Formula & Symmetry & Case & Method & Remark & Result \\
\hline
Ti$_{3}$Ir$_{2}$In$_{3}$ & P$\bar{6}$2m, no. 189 & (10$\bar{1}$0) slab, 12.6 Å film & HSE & - & calculated band gap 0.00 eV \\
Cs$_{3}$Ag$_{3}$AsP & R3m, no. 160 & - & PET-OMat-S+D3(BJ) (machine-learned potential) & - & ΔH$_{f}$ -0.30 eV atom⁻¹ \\
ScAu$_{5}$ & C2/m, no. 12 & (010) slab, 6.1 Å film & HSE & - & calculated band gap 0.00 eV \\
In$_{2}$Al$_{6}$As$_{7}$Sb & P3m1, no. 156 & Si$_{\mathrm{Al}}$ (site 1 of 6), 1 in 18 & rMS-RPBEl & - & calculated energy gap between occupied and unoccupied states 0.000 eV \\
ilmenite lithium niobate & - & Ir$_{\mathrm{Li}}$, 1 in 8 & GGA-PBEsol & - & substitutional energy 6.85 eV \\
Hf$_{2}$Zr$_{2}$SnS$_{10}$ & C2/m, no. 12 & - & rVV10 & without LO-TO splitting & highest optical phonon frequency at Γ 328 cm-1 \\
AgIn2PSe2 & I-4m2 & (100) surface, 4.2 Å film & HSE & - & calculated E$_{g}$ (direct) 1.166 eV \\
Pt2Se3S & P2/m & - & r2SCAN+D3(BJ) & - & atomic volume 21.0 Å^3/atom \\